Simulation summary

- a shorted capacitor of polar (Pca21) ZrO2 (001) between Ti-ended TiN(111) electrodes, 8 cation planes thick, rock-salt TiN strained to fit the film, abrupt single-domain model, polarization counted from cubic fluorite, with 1/2 N added for each outermost cation at its top interface, polarized away from the top interface, at the interface that the polarization points away from: r²SCAN+rVV10 (remark: not checked against measurements) areal density of N(film)–Ti(electrode) contacts 11.3 per nm², minimum distance between N in the film and Ti in the electrode 2.03 Å, mean separation of film N and electrode Ti atoms in contact across the interface 2.13 Å, areal density of O(film)–Ti(electrode) contacts 22.5 per nm², minimum distance between O in the film and Ti in the electrode 2.07 Å, mean separation of film O and electrode Ti atoms in contact across the interface 2.14 Å